Calculated properties

Q: What does DFT-r2SCAN give for a free-standing 0.85 nm diameter [001] nanowire of Ta2Si in I4/mcm (18 atoms per repeat, as Ta12Si6, 300 K, current along the wire) (remark: not checked against measurements; magnetic here, unlike the bulk, perhaps spuriously; functionals differ widely on its moments)?
A: The ballistic conductance (Fermi level shifted by -0.2 eV) is 3.43 G₀, the ballistic conductance (Fermi level shifted by -0.1 eV) is 2.66 G₀, the ballistic conductance (Fermi level shifted by +0.1 eV) is 2.60 G₀ and the ballistic conductance (Fermi level shifted by +0.2 eV) is 2.54 G₀.

Q: What does DFT-r2SCAN give for a free-standing wire, 0.61 nm across and running along [001], of PdSi in #62 (12 atoms per unit cell, composition Pd₆Si₆, T = 300 K, transport along the wire axis) (remark: not checked against measurements)?
A: The ballistic conductance (Fermi level shifted by -0.2 eV) is 1.66 G₀, the ballistic conductance (Fermi level shifted by -0.1 eV) is 1.07 G₀, the ballistic conductance (Fermi level shifted by +0.1 eV) is 1.06 G₀ and the ballistic conductance (Fermi level shifted by +0.2 eV) is 1.01 G₀.

Task: estimate the RPBE on rescaled r2SCAN geometries result for a free-standing wire, 0.47 nm across and running along [100], of ZrAl₃ in #139 (D0_23, 4-atom axial repeat (Al₃Zr), T = 300 K, axial transport) (remark: not checked against measurements; functionals differ widely on its moments; very sensitive to the Fermi level).
Answer: ballistic conductance (Fermi level shifted by -0.2 eV) 2.44 G₀, ballistic conductance (Fermi level shifted by -0.1 eV) 2.64 G₀, ballistic conductance (Fermi level shifted by +0.1 eV) 1.62 G₀ and ballistic conductance (Fermi level shifted by +0.2 eV) 1.99 G₀

Task: estimate the RPBE on rescaled r2SCAN geometries result for a free-standing wire, 1.01 nm across and running along [0001], of NbSi₂ in #180 (36 atoms per unit cell, composition Nb₁₂Si₂₄, T = 300 K, transport along the wire axis) (remark: not checked against measurements; partly reconstructed from the ideal cut; functionals differ widely on its moments; its moments gain little, and may vanish with more k-points).
Answer: ballistic conductance (Fermi level shifted by -0.2 eV) 2.69 G₀, ballistic conductance (Fermi level shifted by -0.1 eV) 2.48 G₀, ballistic conductance (Fermi level shifted by +0.1 eV) 3.82 G₀ and ballistic conductance (Fermi level shifted by +0.2 eV) 3.20 G₀

Q: What does PBEsol on rescaled r2SCAN geometries give for a free-standing wire, 0.84 nm across and running along [001], of ZrSi₂ in #63 (12 atoms per unit cell, composition Zr₄Si₈, T = 300 K, transport along the wire axis) (remark: not checked against measurements)?
A: The ballistic conductance is 2.98 G₀, the ballistic conductance per cross-sectional area is 0.429 ×10¹⁵ S/m², the ratio to the bulk's ballistic conductance per area is 1.14, the ratio to the bulk's conductivity (at the same constant relaxation time) is 0.418 and the share of the ballistic conductance in the majority spin channel is 51 %.

Q: What does DFT-r2SCAN give for a free-standing 0.61 nm diameter [111] nanowire of TaC in Fm-3m (20 atoms per repeat, as Ta10C10, 300 K, current along the wire) (remark: not checked against measurements; magnetic here, unlike the bulk, perhaps spuriously)?
A: The ballistic conductance (Fermi level shifted by -0.2 eV) is 1.35 G₀, the ballistic conductance (Fermi level shifted by -0.1 eV) is 0.911 G₀, the ballistic conductance (Fermi level shifted by +0.1 eV) is 0.948 G₀ and the ballistic conductance (Fermi level shifted by +0.2 eV) is 1.60 G₀.